Computed values

Calculations on the Ta–Al complex (Ta_Hf–Al_Hf) in ordered Hf0.5Zr0.5O2 (No. 7) (polar orthorhombic phase, Hf and Zr in alternate (001) planes, charge -1, spin 1/2, about C1 symmetry, nucleus: Ta with 7 O at 1.97 to 2.34 Å, part of the defect and with the most spin) with PBEsol on HSE06 geometries (remark: transition-metal guests' couplings missed their lab check; the orbital term is left out, and may be large; the isotropic part lacks core polarization) yield an axial ¹⁸¹Ta hyperfine coupling b (A∥ = a + 2b) of -62.9 MHz.